DFT results

## Ti2Au2AlIn [Amm2, #38]
SG4 results
energy of mixing from TiAuAl and TiAuIn in the P63/mmc structure: 23.33 meV/atom